Task: estimate the PBEsol result for W$_3$SeO$_{12}$ in R$\bar{3}$.
Answer: hole eff. mass (directional harmonic avg.) 3.784 m_0 and alloy formation enthalpy from the R$\bar{3}$c parent compounds WO$_3$ and SeO$_3$ 6.469 meV per atom

Task: estimate the r2SCAN result for ScNb$_8$ intermetallic in I4/mmm.
Answer: lattice parameter a 10.04 Å, c-axis length 3.319 Å, density ρ 7.822 g/cm³, mean nearest-neighbour (NN) spacing 2.789 Å and mean bond length at the Nb site for 8-fold coordination 2.879 Å

Task: estimate the PBEsol result for a (10$\bar{1}$0) slab of ZrNbAlC (zirconium niobium aluminum carbide) in P$\bar{3}$m1 (thickness t = 8.3 Å).
Answer: E$_{surf}$ 2.63 J m-2

Task: estimate the SevenNet-l3i5 (machine-learned potential) result for MnFe$_3$Co$_3$ intermetallic in Fmm2 (remark: doubtful: it relaxed to a cell whose proportions differ from the given one's by over 8%).
Answer: formation enthalpy -0.02 eV per atom

Q: What does SevenNet-0 (machine-learned potential) give for a (1 1 0) slab of LaLu$_2$AlO$_6$ (lanthanum lutetium aluminum oxide) in Pmn2$_1$ (thickness t = 9.3 Å)?
A: The E$_{surf}$ is 0.64 J m-2.

Q: What does r2SCAN+SOC give for the point defect Ta$_\text{Ti}$ (14-fold site) in Ti$_5$MoBi$_2$ intermetallic in I4/mmm (1-in-20 replacement)?
A: The electronic DOS in a window of about ±0.4 eV centered on the Fermi energy is 0.842 states/eV per atom.

Task: estimate the HISS result for the point defect Ni$_\text{Ge}$ (site 1 of 2) in Pd$_2$Ge (palladium germanide) in P31m (1-in-9 replacement).
Answer: electronic DOS in a window of about ±0.4 eV centered on the Fermi energy 0.215 states/eV per atom, spin polarization P close to the Fermi level -0.06 %, net spin magnetic moment per cell 2.001 μ_B and maximum atom-resolved spin moment 1.708 μ_B

Task: estimate the MVS result for Hf$_3$PTe$_3$ in P2$_1$/m.
Answer: calculated VBM–CBM gap 0.00 eV

Task: estimate the HSEsol result for the (110) surface of LaHfRh2 in P4/mmm (9.2 Å film).
Answer: E$_{vac}$ − E$_F$ 3.28 eV

Task: estimate the HISS result for Cd substituting for Zn in MgYAu2Zn2 in P-3m1 (1 in 12).
Answer: electronic DOS in a window of about ±0.4 eV centered on the Fermi energy 0.347 states/eV per atom

Q: What does DD-RSH-CAM give for the point defect V$_\text{P}$ (q = 0) (site 6 of 6) in In$_3$GaAl$_2$P$_6$ (indium gallium aluminum phosphide) in Cm (36-atom host supercell) (remark: doubtful: a hybrid seldom loses a moment, so this one has probably kept a false state from its start)?
A: The calculated largest eigenvalue gap in the neighborhood of the Fermi level is 1.083 eV, the calculated highest occupied to lowest unoccupied eigenvalue gap is 0.000 eV, the net spin magnetic moment per cell is 0.000 μ_B and the maximum atom-resolved spin moment is 0.000 μ_B.

Task: estimate the MACE-MPA-0 (machine-learned potential) result for the point defect Li$_\text{Fe}$ (next to 8 Fe) in D03 triiron aluminide (1-in-24 replacement).
Answer: substitution energy 1.08 eV